Q: What does OFR2 give for T′-lanthanum cuprate (I4/mmm) (biaxial ε∥ = +2%, (110) plane)?
A: The density of states within about 0.2 eV of the Fermi level is 0.116 states/eV per atom.

Task: estimate the SOGGA result for CuAu (P6/mmm).
Answer: density of states within about 0.2 eV of the Fermi level 0.326 states/eV per atom

Q: What does optB88-vdW give for TiPt2Ga (P63/mmc)?
A: The density of states within about 0.2 eV of the Fermi level is 0.570 states/eV per atom.

Q: What does GGA-PBEsol give for RuB2 (Pmmn) (-1% biaxial strain in the (100) plane)?
A: The density of states within about 0.2 eV of the Fermi level is 0.227 states/eV per atom, the energy relative to the unstrained cell is 3.799 meV/atom and the mean in-plane stress, positive in tension is -6.814 GPa.

Task: estimate the r²SCAN result for InGa₃AsBi₃ (R3m) (at the lattice parameters of InGa₃AsSb₃).
Answer: density of states within about 0.2 eV of the Fermi level 0.093 states/eV per atom

Q: What does LDA give for CoPtCu (Imm2)?
A: The density of states within about 0.2 eV of the Fermi level is 1.057 states/eV per atom, the mean Fermi velocity is 2.840 10⁵ m/s, the spin polarisation near the Fermi level is -68.46 % and the largest spin moment on one atom is 1.727 μB.

Task: estimate the N12 result for ZrAu (P4/mmm) (at the lattice parameters of TiAu).
Answer: density of states within about 0.2 eV of the Fermi level 0.757 states/eV per atom, mean Fermi velocity 6.601 10⁵ m/s, Drude plasma energy (mean over directions) 7.904 eV, Drude plasma energy (in the basal plane) 8.284 eV, Drude plasma energy (along c) 7.082 eV and resistivity times mean free path, ρλ (mean over directions) 5.855 10⁻¹⁶ Ω m²

Q: What does LDA (VWN) give for NiIn₂ (Fm3̄m) ((001) biaxial strain, ε∥ = +2%, ε⊥ = 0)?
A: The density of states within about 0.2 eV of the Fermi level is 0.465 states/eV per atom and the mean Fermi velocity is 9.285 10⁵ m/s.